{"compound": "MoTcBr7", "space_group": "P2_1/m, monoclinic", "method": "r²SCAN+rVV10", "net moment [μB per atom]": 0.0}